{"compound": "bare monoclinic HfO2(001)", "system": "Cl atom (bonded to Ta, and to 2 Hf of the surface) of intact adsorbed TaCl5, coverage 0.95 per nm²", "method": "r2SCAN ΔSCF on r2SCAN+rVV10 geometries", "remark": "its lab check passed, but had no case like this; the surface is metastable, as it has a lower form; at best metastable, as a reacted form is lower", "Cl 2p3/2 binding energy (referenced to the vacuum level of the adsorbate-free surface, calibrated to one measured line) [eV]": 205.09}